Simulation summary

Within HSE06-D3(BJ)//r2SCAN+rVV10, the reaction O-H* + O-La(OH)2* → (O)2La(OH)* + H2O (condensation; following O-H* + LaCp3 → O-La(C5H5)2* + CpH and then O-La(C5H5)2* + H2O → O-La(C5H5)(OH)* + CpH and then O-La(C5H5)(OH)* + H2O → O-La(OH)2* + CpH; the grafted La is bonded to two O and three OH of the surface) on amorphous SiO₂ surface with 4.1 OH groups per square nanometer (A_cell = 1.45 nm²) (remark: not checked against measurements; one patch of a glass that a learned potential made; other bonds change too) is found to have a desorption energy of the gaseous product of 0.91 eV.